Simulation summary

BaSrCaF6 (space group No. 44) / HSE06 hybrid DFT / computed minimum direct band gap: 8.890 eV
MnFe2Si (space group No. 225), +0.8% biaxial strain parallel to (110) / PET-OMat-S (machine-learned potential) / lowest Γ-point phonon frequency excluding acoustic modes (imaginary reported as negative): 257.4 1/cm
LaMo2Si2C (space group No. 123) / PET-OMAD-S (machine-learned potential) / B0: 159 GPa
Al3GaSb2Bi2 (space group No. 42) / DFT-LDA (remark: doubtful: the gap is so narrow that the bands may be crossed or inverted) / computed minimum direct band gap: 0.046 eV
Sn4TiS4Se6 (space group No. 156), +2.25% (0001) biaxial strain, out-of-plane dimension fixed / r2SCAN+D3(BJ) / computed minimum direct band gap: 0.651 eV
TiRh2Al3 (space group P4/mmm), -0.75% biaxial strain in the (001) plane / HSE06 hybrid DFT / computed electronic band gap: 0.0 eV
inverse Heusler Mn2FeGa (space group No. 216), -1% biaxial strain parallel to (001) / HSE12 (remark: doubtful) / volume per atom: 16 A^3/atom
Cs2LiInCl6 (space group No. 164) / PET-OMat-S (machine-learned potential) / B0: 11 GPa